Formula	Space group	System	measured	Method	Result
AlAuK2As2	Ibam, no. 72	-	-	DFT (r2SCAN)	density 4.54 g cm⁻³; energy relative to competing phases 36 meV atom⁻¹; E_coh 3.02 eV/atom
AuBiTe2	P3m1, no. 156	-	-	hybrid DFT (HSE06)	calculated Eg^dir 0.42 eV
GdBrCl	P63mc, no. 186	-	-	r2SCAN+rVV10	atomic volume 27.9 A^3/atom
Pd2Ba3O4Br2	I4/mmm, no. 139	-	-	rev-vdW-DF2	atomic volume 19.7 A^3/atom
Mn2ZnO4	Imma, no. 74	-	Mn2ZnO4 (hetaerolite, I41/amd): formation enthalpy -1337 kJ/mol (298.15 K)	DFT (PBE)	formation energy -1.53 eV/atom
Co4Cs4O9	P1, no. 1	-	-	r2SCAN+U	density 4.27 g cm⁻³
MoOsLiO6	P42nm, no. 102	temperature: 1600	-	PET-OMat, by classical dynamics at 300 K	linear thermal expansivity at 300 K by molecular dynamics using a universal machine-learned force field 12.3 ppm/K
C3N4	P63/m	-	-	DFT (r2SCAN)	formation energy 0.52 eV/atom